DFT results

| Formula | Space group | Method | Remark | Softest optical mode frequency at q = 0 (negative if unstable) [cm-1] |
|---|---|---|---|---|
| HfTiN2Cl2 | P21/m | PET-MAD-S 1.6+D3(BJ) (machine-learned potential) | - | 77.43 |
| Y2ScInN4 | R3m | DFT (PBEsol) | - | 91.93 |
| Cu2CdSnO4 | C2/m | DFT (PBEsol) | - | 78.11 |
| Fe2CoCu | Pmmm | EAM (force field) | - | 92.19 |
| Y2Sc2InN5 | C2/m | DFT (PBE) | - | 112.0 |
| CdZn3O4 | Cm | DFT (PBEsol) | - | 58.47 |
| Fe2Co2PtNi | Amm2 | MACE-MPA-0 (machine-learned potential) | - | 121.9 |
| RuCo5Ni | Cm | SevenNet-l3i5 (machine-learned potential) | - | 104.0 |
| TaNiAl2 | I-4m2 | EAM (force field) | doubtful: it relaxed to a cell whose proportions differ from the given one's by over 8% | 126.6 |
| PbCdSSe | R3m | DFT (PBE) | - | 28.73 |
| HfTiMo2Si4 | C2/m | PET-OMat-S (machine-learned potential) | - | 37.80 |
| TiMoN2 | P-6m2 | DFT (PBE) | - | 234.2 |
| TaMnIrAl | F-43m | DFT (LDA) | - | 172.5 |
| Sc5InN6 | C2/m | SevenNet-0 (machine-learned potential) | - | 154.4 |
| InGa3AlP5 | R3m | PET-OMat-S (machine-learned potential) | - | 47.68 |
| HfTiSi4 | Amm2 | PET-OMAD-S (machine-learned potential) | - | 152.6 |
| AgCu2Sn | Ama2 | PET-OMat-S (machine-learned potential) | - | 48.42 |
| Pt2GeSi | Pmma | PET-OMat-S (machine-learned potential) | - | 39.51 |
| CdHgAsI | R3m | DFT (LDA) | - | 24.36 |
| TaMoN2 | P63/mmc | PET-OMat-S (machine-learned potential) | - | 108.9 |
| Co2PtAl | I4/mmm | DFT (PBEsol) | - | 157.1 |
| Ti2Co2NiSi4 | P3m1 | SevenNet-l3i5 (machine-learned potential) | - | 91.42 |
| GaAlAsBi | R3m | DFT (LDA) | - | 40.74 |
| ThMn2Ge2 | I4/mmm | DFT (PBEsol) | - | 114.2 |